{"formula": "rhombohedral Ba3W2O9 (11-23)/orthorhombic BiF3 (101) interface", "xc": "r²SCAN+rVV10 with HSE06 band edges", "remark": "this method missed its lab check", "electron barrier from the substrate into the film [eV]": 1.13}
{"formula": "cubic CsPbF3 (100)/trigonal La2O2S (0001) interface", "xc": "r²SCAN+rVV10 with HSE06 band edges", "remark": "this method missed its lab check", "electron barrier from the substrate into the film [eV]": -0.82}
{"formula": "tetragonal AgInS2 (101)/cubic PbSe (100) interface", "xc": "r²SCAN+rVV10 with HSE06 band edges", "remark": "this method missed its lab check", "electron barrier from the substrate into the film [eV]": 0.82}
{"formula": "rhombohedral RbIO3 (11-20)/cubic PbSe (110) interface", "xc": "r²SCAN+rVV10 with HSE06 band edges", "remark": "this method missed its lab check", "electron barrier from the substrate into the film [eV]": 0.56}
{"formula": "cubic PbS (100)/hexagonal InN (11-20) interface", "xc": "r²SCAN+rVV10 with HSE06 band edges", "remark": "this method missed its lab check", "electron barrier from the substrate into the film [eV]": 0.99}
{"formula": "cubic PbS (100)/cubic SrZrO3 (100) interface", "xc": "r²SCAN+rVV10 with HSE06 band edges", "remark": "this method missed its lab check", "electron barrier from the substrate into the film [eV]": -2.54}
{"formula": "F-43m BAs(110) on Pna21 BiInO3(010)", "xc": "r²SCAN+rVV10 with HSE06 band edges", "remark": "this method missed its lab check", "electron barrier from the substrate into the film [eV]": 0.22}
{"formula": "rhombohedral KPrS2 (0001)/tetragonal Bi2O2Te (112) interface", "xc": "r²SCAN+rVV10 with HSE06 band edges", "remark": "4f levels left out", "electron barrier from the substrate into the film [eV]": 2.42}
{"formula": "cubic PbS (111)/monoclinic Bi2Se3O10 (100) interface", "xc": "r²SCAN+rVV10 with HSE06 band edges", "electron barrier from the substrate into the film [eV]": 0.15}
{"formula": "tetragonal Bi2O2Se (103)/rhombohedral GeSb2Te4 (0001) interface", "xc": "r²SCAN+rVV10 with HSE06 band edges", "remark": "this method missed its lab check", "electron barrier from the substrate into the film [eV]": -0.07}
{"formula": "Pnnm FeP2(010) on R-3m GeSb2Te4(0001)", "xc": "r²SCAN+rVV10 with HSE06 band edges", "remark": "this method missed its lab check", "electron barrier from the substrate into the film [eV]": 0.36}
{"formula": "Pnma Na2S5(110) on Pna21 BiInO3(100)", "xc": "r²SCAN+rVV10 with HSE06 band edges", "electron barrier from the substrate into the film [eV]": 0.06}
{"formula": "anti-bixbyite Mg3P2 (110)/tetragonal Bi2O2Se (103) interface", "xc": "r²SCAN+rVV10 with HSE06 band edges", "electron barrier from the substrate into the film [eV]": 1.30}
{"formula": "orthorhombic Gd3GaO6 (110)/monoclinic Bi2Se3O10 (100) interface", "xc": "r²SCAN+rVV10 with HSE06 band edges", "remark": "4f levels left out; this method missed its lab check", "electron barrier from the substrate into the film [eV]": 2.75}
{"formula": "F-43m SiGe(110) on I-42d MgGeP2(110)", "xc": "HSE06 hybrid DFT", "remark": "not checked against measurements", "electron barrier from the substrate into the film [eV]": 0.13}
{"formula": "Fm-3m BaF2(111) on R-3m GeSb2Te4(0001)", "xc": "r²SCAN+rVV10 with HSE06 band edges", "remark": "this method missed its lab check", "electron barrier from the substrate into the film [eV]": 4.25}